Calculated properties

At the r²SCAN level, TiSb2 (I4/mcm, tetragonal) shows a calculated density of 7.42 g/cm³, a formation energy ΔEcp relative to the most competing phases of -38 meV per atom, an energy of cohesion of 3.66 eV per atom and a DOS at EF of 0.18 per eV per atom.